Simulation summary

According to rigid-ion Morse (force field), ilmenite zinc metastannate (+0.5% (0001) biaxial strain) has an average volume per atom of 11.3 Å³ per atom.
At the DFT-PBEsol level, TiPtSiP (P4/nmm) shows a formation enthalpy of -0.59 eV/atom.
At the SevenNet-l3i5 (machine-learned potential) level, Pb2NiWO6 (Fm-3m) shows an average volume per atom of 13.1 Å³ per atom.
According to DFT-PBE, TiWAl2Co2 (Imm2) has a lattice parameter a of 4.874 Å, a lattice parameter b of 4.957 Å, a lattice parameter c of 6.629 Å, a D_calc of 8.368 g/cc and a ⟨dNN⟩ of 2.509 Å.
According to DFT-PBE, In2Sn5 (C2/m) (-1% uniaxial strain along [100]) has a calculated E_gap of 0.00 eV.
At the vdW-DF-cx level, Ge3C (#115) shows a formation enthalpy of 0.51 eV/atom.
At the DFT-PBEsol level, VLi7O6 (#146) shows a hole effective mass mh* harmonically averaged over directions of 1.074 m_e.
According to DFT-r2SCAN, BAlN2 (#115) (-0.5% (001) biaxial strain) (remark: doubtful) has a hole effective mass mh* harmonically averaged over directions of 0.713 m_e.
According to DFT (LDA), ZrCl4 (P2/c) (-4.5% uniaxial strain along [010]) (remark: doubtful) has a CBM effective mass of 3.11 m_e.
At the MACE-MPA-0 (machine-learned potential) level, NbAlPbLaO6 (#216) (under 5 GPa pressure) shows an average volume per atom of 12.1 Å³ per atom.
At the DFT-PBEsol level, SnSi3C2Ge2 (Pmm2) (-1.2% biaxial strain in the (100) plane) shows a first-shell C bond distance (max.) of 2.032 Å and an εzz (z normal to the (100) plane) of 0.886 %.
According to PBE0@PBE, a sheet of ordered Sb2Se2.5S0.5 (uniaxial strain εyy = +1.6%, y in-plane and ⊥ shortest lattice vector) has a calculated E_gap of 2.12 eV.